Simulation summary

Calculations on InGeSbSe4 (#160) (shear strain of +2.25% between the [11-20] and [0001] directions) with HLE17 yield a calculated Eg^dir of 0.180 eV.